DFT results

Within transition-state theory on r²SCAN+rVV10, the etch step (*CH2)SiF(CH3)2 + H2O(g) → *CH3 + SiF(CH3)2(OH)(g) (H2O breaking the last Si-C back bond) on α-cristobalite SiO<sub>2</sub>(101) slab terminated by 4.9 single Si–OH groups per nm² of surface (simulation box with 1.63 nm² in-plane area) (remark: this method missed its lab check on barriers) is found to have a common logarithm of the rate in s⁻¹ per empty site for crossing the barrier from the gas at 1 Torr and 25 °C of -22.6, a common logarithm of the rate in s⁻¹ per empty site for crossing the barrier from the gas at 1 Torr and 250 °C of -11.9, a common logarithm of the rate in s⁻¹ per empty site for crossing the barrier from the gas at 1 Torr and 600 °C of -6.1, a log10 of the rate constant in s⁻¹ for reaction from the adsorbed state at 25 °C of -21.4, a log10 of the rate constant in s⁻¹ for reaction from the adsorbed state at 250 °C of -6.7 and a log10 of the rate constant in s⁻¹ for reaction from the adsorbed state at 600 °C of 1.2. Within HSE, the Si<sub>Hf</sub>–C<sub>O</sub> center in monoclinic hafnium oxide (charge -1, spin 1/2, on the O site with 4 Hf at a mean 2.20 Å, about C1 symmetry, nucleus: Hf with 6 O at 2.02 to 2.31 Å and 1 C at 2.33 Å, 2.33 Å from the atom with the most spin) (remark: this charge is never the stable one) is found to have an integrated spin magnetization in the atom's Voronoi volume of 0.018 electrons, a p-projected spin magnetization within the atom's PAW sphere of 0.001 electrons and a N<sub>d</sub>↑ − N<sub>d</sub>↓ in the atom's PAW sphere of 0.008 electrons. The F<sub>O</sub>–Al<sub>Si</sub> center in zircon-type hafnium silicate (Cs geometry, charge q = 0) was studied in PBEsol at r²SCAN's lattice, where its average distance between the defect Al atom and 3 neighboring O atoms equals 1.705 angstrom and its F–Al bond length at the defect equals 1.769 angstrom. Within HSE06 + one-dimensional multiphonon theory, the H<sub>i</sub>–Mg<sub>Si</sub> center in 4H-silicon carbide (Si(k) site, total magnetization 1 μ_B (q = 0) and 0 μ_B (q = -1)) (remark: from an extrapolated curve; near or past the s-wave limit, so it only shows fast capture; such values missed their lab check badly, and real capture can be far faster) is found to have a hole capture cross section by direct multiphonon emission at 300 K for the defect in charge state -1 of 5.3e-14 cm², a hole capture cross section by direct multiphonon emission at 150 K for the defect in charge state -1 of 9.4e-14 cm², a hole capture cross section by direct multiphonon emission at 450 K for the defect in charge state -1 of 4.3e-14 cm², a hole capture coefficient C<sub>p</sub> at 300 K by direct multiphonon capture, initial charge state -1 of 4.8e-07 cm³/s and a thermal activation energy of σ<sub>p</sub> near 300 K, hole capture by the defect in charge state -1 of -0.02 eV. the gas-phase dissociative ionization e⁻ + VH(OEt)3 → V(OEt)3 + H⁺ + 2 e⁻ was studied in ωB97M-V//ωB97X-D3(BJ) (remark: not checked against measurements), where its 0 K thermochemical limit for the reaction equals 15.59 eV. C on Ga's site with added H near the interface of Si3N4 on the polar faces of GaN (3.7 Å into the GaN from interface 1, the Ga face, (0001), of GaN against Si3N4) was studied in r²SCAN (remark: one site in one model; the passivant doesn't stay bonded at the defect; not checked against measurements), where its E<sub>b</sub>(H) at constant q = +2 (vs. free H atom, E<sub>b</sub> > 0 means bound) equals 4.23 eV, its E<sub>b</sub>(H) at constant q = +1 (vs. free H atom, E<sub>b</sub> > 0 means bound) equals 2.96 eV, its H BE w.r.t. isolated atom (Fermi level at GaN VB maximum, positive = bound) equals 4.23 eV and its H removal energy referenced to the free atom at E<sub>F</sub> = (E<sub>c</sub> + E<sub>v</sub>)/2 of GaN (positive if bound) equals 3.37 eV. Within r²SCAN, a Ga atom (bonded to 5 O; 3.32 Å from the defect) at an O vacancy holding one H (charge -1; as H on metal; the missing O was bonded to 1 In and 2 Ga; nearest metals In at 1.7 Å, Ga at 1.9 Å, Ga at 1.9 Å, Ga at 3.2 Å and Ga at 3.6 Å) in amorphous In-Ga-Zn-O (In:Ga:Zn = 1:4:1) (remark: such values missed their lab check; a learned potential made the glass; metals trap two of the electrons, and in HSE06 such forms are almost never as stable as charge +1; the sign means little, as η is near 1) is found to have a C_Q(⁷¹Ga) of -14.2 MHz and an asymmetry parameter of the nuclear quadrupole interaction of 0.95. Within r²SCAN, an O atom (bonded to 3 In; 3.00 Å from the defect) at an O vacancy holding one H (charge -1; as H on metal; the missing O was bonded to 3 In; nearest metals In at 1.8 Å, In at 2.1 Å, In at 2.4 Å, In at 3.4 Å and In at 3.6 Å) in a-InZnO (In:Zn = 5:1) (remark: not checked against measurements; a learned potential made the glass; it may ionize in a larger cell; metals trap two of the electrons, and in HSE06 such forms are almost never as stable as charge +1; without the cell's charged background, about 0.2 eV higher per unit of positive charge; with the core hole its sign may differ) is found to have an initial-state O 1s core-level binding energy shift relative to the O average in the defect-free film of 0.04 eV and a ΔE<sub>B</sub>(O 1s, initial state) with respect to the same site in the defect-free cell of 0.15 eV. Within r²SCAN ΔSCF on r²SCAN+rVV10 geometries, a surface In atom (bonded to 2 P, and to F and Cl of the adsorbate; 0.7 Å below the adsorbate-free surface's top heavy atom) beside reacted ClF3 (split into Cl (on In and P), 2 × F (on In) and F (on P)) on bare InP(110) (coverage 0.68 per nm²) (remark: its lab check passed, but had no case like this; other products may be lower) is found to have an E<sub>B</sub>(In 3d5/2) − E<sub>B</sub>(substrate In 3d5/2) of 0.69 eV, an initial-state contribution to the substrate-referenced indium 3d5/2 binding-energy shift of 0.34 eV and an In 3d5/2 core-level shift from the substrate line (final-state part only) of 0.35 eV. Within harmonic transition-state theory on r²SCAN+rVV10//rev-vdW-DF2, the splitting of adsorbed RhF into rhodium and fluorine adatoms on the (111) face of rhodium already covered with 11.9 zinc atoms per square nanometer (slab area 1.01 × 10⁻¹⁴ cm² per cell) (remark: the same calculation in rev-vdW-DF2 missed its lab check on clean surfaces' barriers; the surface itself rearranges; the layer rearranges into a higher form than its reference, and a lower one may exist; the slab's lower magnetic state isn't used) is found to have a log10 of the reverse reaction rate per site in s⁻¹ at unit coverages and 300 °C of 12.1. Within r²SCAN on HSE06 geometries, the C<sub>i</sub>–S<sub>C</sub> center in diamond (carbon) (charge +1, spin 1/2, about C1 symmetry, nucleus: C with 4 C at 1.49 to 1.56 Å, 2.22 Å from the atom with the most spin) is found to have an integrated spin magnetization in the atom's Voronoi volume of 0.029 electrons. The band of the bend of CH bonded to two C and Ru (mixed with the C-C stretch of CH bonded to two C and Ru; umbrella of CH3 bonded to C; the highest in wavenumber of 5 such; 2 modes per cell) at the reacting site after the step O-H* + Ru(EtCp)2 → O-Ru(EtCp)* + EtCpH on hydroxylated α-Al<sub>2</sub>O<sub>3</sub>(0001) slab bearing 15.3 bridging OH per square nanometer of surface (computational cell 1.4 nm² in area) was studied in r²SCAN+rVV10 (remark: such values missed their lab check in r2SCAN+rVV10; the product may have lower forms), where its ω<sub>harm</sub> (lowest mode of the band) equals 1381 cm⁻¹ and its harmonic vibrational frequency of the band's highest mode equals 1390 cm⁻¹. the dissociation of adsorbed AlH(CH<sub>3</sub>)<sub>2</sub> into adsorbed Al(CH<sub>3</sub>)<sub>2</sub> and H on the Br-covered, Al-terminated Al<sub>3</sub>Ta(110) surface (7.2 Br nm⁻²) (slab area 1.4 × 10⁻¹⁴ cm² per cell) was studied in rev-vdW-DF2 (remark: this method missed its lab check on clean surfaces' barriers; the layer has a lower arrangement that the search missed; the barrier may be too high, as the path starts above the reactants' lowest state; the saddle has no imaginary mode on a rigid slab; the surface itself rearranges; counts from the reactant's rearranged layer; the top may be too high, as its layer is in a higher form than the reactant's; may include a further rebuilding of the surface; any barrier to entering the layer is left out), where its E<sub>TS</sub> − E(gas-phase reactant) equals -0.03 eV. Within PBEsol on HSE06 geometries, the Mn<sub>Ga</sub>–Mg<sub>Ga</sub> center in gallium nitride (charge +1, spin 1, about Cs symmetry, nucleus: Mn with 4 N at 1.76 to 1.82 Å, part of the defect and with the most spin) is found to have an integrated spin magnetization in the atom's Voronoi volume of 1.758 electrons. Within HISS, Hg on Ga's site in zinc-blende GaP (F-43m) (net spin 1 μB at charge 0 and 0 μB at charge -1) (remark: such values missed their lab check) is found to have a ħΩ (charge 0, 0/-1 configuration coordinate) of 13 meV, a reorganization energy in charge state -1, from the optimized geometry of charge state 0 of 0.16 eV, a Huang–Rhys factor on the q = -1 potential energy surface, starting from the q = 0 structure of 8.6, a ħΩ (charge -1, 0/-1 configuration coordinate) of 17 meV and a FWHM at 0 K of the luminescence from electron capture by a centre of charge 0 of 0.15 eV. An In atom (bonded to 6 O; 3.74 Å from the defect) at an O vacancy holding two H (charge 0; as two H on metals; the missing O was bonded to 1 In and 2 Zn; nearest metals Zn at 1.9 Å, In at 2.1 Å, Zn at 2.1 Å, Zn at 2.8 Å and Zn at 3.0 Å) in amorphous In-Ga-Zn oxide (In:Ga:Zn = 5:1:6) was studied in r²SCAN (remark: not checked against measurements; a learned potential made the glass; includes a lasting rearrangement of the glass; with the core hole its sign may differ), where its initial-state In 1s core-level binding energy shift relative to the In average in the defect-free film equals -0.34 eV and its ΔE<sub>B</sub>(In 1s, initial state) with respect to the same site in the defect-free cell equals 0.05 eV.